{"compound": "Na3In3SnO8", "space_group": "R-3m", "method": "r²SCAN", "splitting of the top two valence bands [eV]": 0.00}
{"compound": "CsYP2Se4S3", "space_group": "C2", "method": "r²SCAN+rVV10", "splitting of the top two valence bands [eV]": 0.20}
{"compound": "Cs2SiSe4", "space_group": "C2/m", "method": "r²SCAN+rVV10", "splitting of the top two valence bands [eV]": 0.05}
{"compound": "ZnSe", "space_group": "P42/mnm", "method": "r²SCAN", "splitting of the top two valence bands [eV]": 0.00}
{"compound": "KGaZrCl6", "space_group": "P4_2nm", "method": "r²SCAN+rVV10", "splitting of the top two valence bands [eV]": 0.00}
{"compound": "C4H6O4", "space_group": "P2_1/c", "method": "r²SCAN+rVV10", "splitting of the top two valence bands [eV]": 0.00}
{"compound": "CdGa4As4Se", "space_group": "R3m", "method": "r²SCAN", "splitting of the top two valence bands [eV]": 0.00}
{"compound": "C6H2PO2F5", "space_group": "P2_1", "method": "r²SCAN+rVV10", "splitting of the top two valence bands [eV]": 0.00}
{"compound": "Ba3AlHO4", "space_group": "Pnma", "method": "r²SCAN", "splitting of the top two valence bands [eV]": 0.00}
{"compound": "GeB4O7", "space_group": "Pmn2_1", "method": "r²SCAN", "splitting of the top two valence bands [eV]": 0.11}
{"compound": "SrCuScTe3", "space_group": "P2_1/m", "method": "r²SCAN+rVV10", "splitting of the top two valence bands [eV]": 0.18}
{"compound": "clinopyroxene zinc metasilicate", "space_group": "C2/c", "method": "r²SCAN", "splitting of the top two valence bands [eV]": 0.00}
{"compound": "TlCuTiSe3", "space_group": "P2_1/m", "method": "r²SCAN", "splitting of the top two valence bands [eV]": 0.02}
{"compound": "FrK2Sb", "space_group": "Fm-3m", "method": "r²SCAN+rVV10", "splitting of the top two valence bands [eV]": 0.00}
{"compound": "C13H16N2O4", "space_group": "P-1", "method": "r²SCAN+rVV10", "splitting of the top two valence bands [eV]": 0.00}
{"compound": "C16H11MnN4O3", "space_group": "P-1", "method": "r²SCAN+rVV10", "splitting of the top two valence bands [eV]": 0.02}
{"compound": "LiTlZrBr6", "space_group": "P-31c", "method": "r²SCAN+rVV10", "splitting of the top two valence bands [eV]": 0.50}
{"compound": "Cs7NaSi8", "space_group": "Pa-3", "method": "r²SCAN", "splitting of the top two valence bands [eV]": 0.00}
{"compound": "C18H17N3", "space_group": "P-1", "method": "r²SCAN+rVV10", "splitting of the top two valence bands [eV]": 0.17}
{"compound": "CsKSrI4", "space_group": "I4mm", "method": "r²SCAN+rVV10", "splitting of the top two valence bands [eV]": 0.00}
{"compound": "C15H10F5NO", "space_group": "Cc", "method": "r²SCAN+rVV10", "splitting of the top two valence bands [eV]": 0.00}
{"compound": "C13H13BrO3", "space_group": "Cc", "method": "r²SCAN+rVV10", "splitting of the top two valence bands [eV]": 0.00}
{"compound": "K3Pm3ThSe8", "space_group": "R-3m", "method": "r²SCAN+rVV10", "splitting of the top two valence bands [eV]": 0.00}
{"compound": "IrAsCl2", "space_group": "P3m1", "method": "r²SCAN+rVV10", "splitting of the top two valence bands [eV]": 0.04}